DFT results

Al1 Ga1 N3 Sc1 (space group P3m1, No. 156) by GGA-PBEsol => E$_{f}$ -1.17 eV per atom
Ag1 Au1 In1 Pd3 (space group P3m1, No. 156) by SCAN (remark: doubtful: it includes the strain energy of another functional's geometry) => E$_{f}$ -0.34 eV per atom
GaS (gallium(II) sulfide), isolated sheet by LDA => E$_{f}$ -0.73 eV per atom
C1 Ge1 S1 Zn1 (space group Pmm2, No. 25) by GGA-PBEsol => E$_{f}$ 0.12 eV per atom
Mo2 Si6 W1 (space group C222, No. 21) by PET-MAD-S 1.6 (machine-learned potential) => E$_{f}$ -0.36 eV per atom
WS$_{3}$ (tungsten trisulfide) (space group P4/ncc, No. 130) by LDA => E$_{f}$ -0.44 eV per atom
Al1 As4 Ga2 In1 (space group Cm, No. 8) by PET-OMAD-S (machine-learned potential) => E$_{f}$ -0.29 eV per atom
Co1 Fe2 Mn1 Pt8 (space group Pmm2, No. 25) by WC (remark: doubtful: it includes the strain energy of another functional's geometry) => E$_{f}$ -0.21 eV per atom
PdZnP4 (space group Pc) by GGA-PBE (remark: doubtful: it includes the strain energy of another functional's geometry) => E$_{f}$ -0.22 eV per atom
S1 Se2 Zn3 (space group P3m1, No. 156) by r²SCAN (remark: doubtful: it includes the strain energy of another functional's geometry) => E$_{f}$ -0.89 eV per atom
Mo3 N4 W1 (space group P$\bar{3}$m1, No. 164) by PET-MAD-S 1.6 (machine-learned potential) => E$_{f}$ -0.46 eV per atom
Sc2In3AlN6 (space group Pm) by r²SCAN => E$_{f}$ -0.86 eV per atom